Calculated properties

formula, space group, system, functional, remark, result
surface-hydroxylated m-HfO2(-111) (2.3 OH_t and 2.3 OH_br per nm²), -, "N atom (in C4H13N2OSn; bonded to 2 C and Sn) of the adsorbed product of the step O-Sn(NMe2)3* + H2O → O-Sn(NMe2)2(OH)* + HNMe2 (earlier: Sn(NMe2)4 binds at O-H and loses NMe2 as HNMe2), surface coverage 0.76 nm⁻²", r2SCAN+rVV10, the product may have lower forms, nitrogen–carbon bond length 1.45 Å; nitrogen–tin bond length 2.04 Å; z − z(top heavy atom of the adsorbate-free surface) 2.8 Å
reaction Ru(dmpd)2* → Ru(CH3C(CH)CHC(CH2)CH3)(dmpd)* + H* on Ru(0001) precovered with 5.0 H per nm², -, "1.59 nm² cell, dmpd: 2,4-dimethylpentadienyl", harmonic transition-state theory on r2SCAN+rVV10//rev-vdW-DF2, "the same calculation in rev-vdW-DF2 missed its lab check on clean surfaces' barriers; the search may have missed a lower arrangement of the layer; may be too fast, as any rise to the separated fragments isn't counted", decadic logarithm of the forward rate coefficient in s⁻¹ at 200 °C 11.9; decadic logarithm of the forward rate coefficient in s⁻¹ at 300 °C 12.2; decadic logarithm of the forward rate coefficient in s⁻¹ at 400 °C 12.3
h-boron nitride, No. 194, "B_N–V_N complex, at the measured lattice, charge +1, atom: N with 3 B at 1.37 to 1.49 Å, 2.5 Å from the defect", PBEsol ΔSCF on r2SCAN geometries, such values missed their lab check, N 1s core-level binding energy shift from the defect-free crystal 1.56 eV
interstitial O near the interface of amorphous SiO2 on amorphous InGaZnO4 (model 2), -, "4.0 Å from interface 2 in the amorphous InGaZnO4 layer, with 2 In and 1 Zn nearest neighbors at charge +1 versus 2 In and 1 Zn at charge -2", HSE06, one site in one model; the defect moves or rebonds away from this site, "net spin moment, q = +1 1 Bohr magnetons; nearest-neighbour distance of the O atom (O–Zn), q = +1 1.955 Å; IAO partial charge on O (charge state +1) -0.99 e; Hirshfeld spin population of the most spin-polarized atom, O, charge state +1 0.58 Bohr magnetons"
OH-terminated α-cristobalite SiO2(101) with 4.9 single Si-OH groups per nm², -, "band of the symmetric C-H stretch of CH2 bonded to C and Zn (one mode per cell) at the reacting site after the step O-SiMe3* + ZnEt2 → O-ZnEt* + SiMe3Et (earlier: SiMe3(NMe2) binds at O-H and loses NMe2 as HNMe2), cell covering 1.6 square nanometres", PBEsol, the product may have lower forms, average length of the stretching bonds 1.109 Å
cubic tungsten, No. 229, "Cl randomly substituted for W, concentration of 3.0 per 100 host sites", PBEsol, -, mass per unit volume 19.2 g/cc; volume change relative to the perfect crystal with the same number of lattice sites (uncertainty at least 0.5 percentage points) 0.0 %
reaction Co(tmeda)Cl2* → Co(CH3N(CH2)CH2CH2N(CH3)CH3)Cl2* + H* on Si-terminated CoSi2(111) precovered with 5.4 CH3 per nm², -, "1.49 nm² cell, tmeda: tetramethylethylenediamine", harmonic transition-state theory on rev-vdW-DF2, "this method missed its lab check on clean surfaces' barriers; the surface itself rearranges; may be too fast, as any rise to the separated fragments isn't counted", decadic logarithm of the forward rate coefficient in s⁻¹ at 200 °C -1.2; decadic logarithm of the forward rate coefficient in s⁻¹ at 300 °C 1.2; decadic logarithm of the forward rate coefficient in s⁻¹ at 400 °C 2.9
monoclinic ZrO2, P21/c, "Sc on Zr's site next to Ta on Zr's site, charge -1, spin 1/2, about C1 symmetry, nucleus: O with 1 Zr at 2.02 Å, 1 Ta at 2.03 Å and 1 Sc at 2.17 Å, 2.03 Å from the atom with the most spin", DD-PBE0 on HSE06 geometries, -, ¹⁷O A_iso 4.82 MHz; A_dip(¹⁷O) (A∥ = A_iso + 2A_dip) -2.63 MHz; electric quadrupole interaction constant eQV_zz/h of O-17 -1.43 MHz; Voronoi atomic spin population ρ 0.033 electrons
bare 4H-SiC(11-20) with adsorbed NH2, -, "molecular adsorption, coverage 0.93 nm⁻²", RPBE-D3//r2SCAN+rVV10, the same calculation in r2SCAN+rVV10 missed its lab check, "E_slab+ads − E_slab − E_ads,free -3.19 eV"
charge-compensated La/Gd co-doped polar orthorhombic Hf0.5Zr0.5O2 (Pca2_1) with La on 3.12% and Gd on 3.12% of cation sites and vacancies on 1.56% of O sites, -, "stress-free, one Hf15Zr15LaGdO63 SQS, homogeneous ferroelectric reversal, oxygen shifting across the cation planes via the Pbcm phase", r2SCAN+rVV10, not checked against measurements, activation barrier for ferroelectric switching 138.7 meV per formula unit; E_reversed − E_initial (dopants fixed in place) -3.3 meV per formula unit; spontaneous polarization Ps (half the switched charge along c) 65.5 μC/cm2
diamond-cubic germanium, No. 227, "Na_Ge defect, 1E20 defects/cm3 of charge -3, Na shifted off its lattice site (interstitial-like, adjacent vacancy), phonon scattering by carriers not included", r2SCAN + T-matrix and Boltzmann transport, "this method missed its lab check on dopants that give free carriers; rough, as an atom is too loosely held to be harmonic", "lattice thermal conductivity suppression (1 − κL/κL,0) at room temperature 60 %; excess thermal resistivity at room temperature 25 m K/kW"
rutile tin dioxide, No. 136, "Pd_Sn defect, charge +1, spin 1/2, about C2v symmetry, nucleus: Sn with 6 O at 2.06 to 2.13 Å, 4.84 Å from the atom with the most spin", r2SCAN on HSE06 geometries, -, Voronoi atomic spin population ρ 0.000 electrons
single W atom inserted into an organosilicate glass network (SiCOH) with a 2:3 ratio of methyl groups to Si atoms, -, Fermi level in the centre of the gap, DD-PBE0 on r2SCAN geometries, not checked against measurements; the glass is a bond-switching model; a higher charge may be more stable; no lower charge was tried; this method may prefer other sites, ground-state charge state 1 e
the reaction SiHCl3* → SiCl3* + H* on Ni-terminated δ-Ni2Si(100) (axes b < a < c) precovered with 2.9 PF3 per nm², -, 1.05 nm² cell, r2SCAN+rVV10//rev-vdW-DF2, "the same calculation in rev-vdW-DF2 missed its lab check on clean surfaces' barriers; the layer rearranges into a higher form than its reference, and a lower one may exist; an adsorbed state may be short-lived; it may split as it lands", reaction barrier measured from the adsorbed reactant 0.05 eV
SiO2 on Si3N4, -, "interstitial O (charge 0; 2.4 Å into the amorphous Si3N4 from the interface; nearest its centre are O at 0.0 Å, Si at 1.6 Å and Si at 1.6 Å) in a stack", PBEsol on HSE06 geometries, atoms' shifts narrowly missed their lab check; one small model of the interface; atoms move off their sites, "initial-state N 1s BE with the defect minus that without it, for one atom 3.0 Å from the defect center 0.21 eV; initial-state N 1s BE with the defect minus that without it, for one atom 3.1 Å from the defect center -0.02 eV; initial-state O 1s BE with the defect minus that without it, for one atom 3.2 Å from the defect center -0.05 eV; initial-state Si 2p BE with the defect minus that without it, for one atom 3.2 Å from the defect center 0.11 eV; defect-induced initial-state Si 2p binding-energy shift for one atom 3.3 Å from the defect center (lower-valued of 2 site types at that distance) -0.09 eV; initial-state Si 2p BE shift due to the defect for the atom with the higher of 2 distinct values 3.3 Å from its center 0.08 eV"
tetragonal Ru2Al3, No. 139, "Ca_Al defect, most favorable crystallographically distinct site, rich conditions limited only by the pure elements or spontaneous vacancies, no other intermetallics or compounds included", optB86b-vdW on r2SCAN geometries, not checked against measurements, dissolution energy of Ca from bulk Ca (Ru-rich) 1.47 eV; dissolution energy of Ca from bulk Ca (Al-rich) 2.59 eV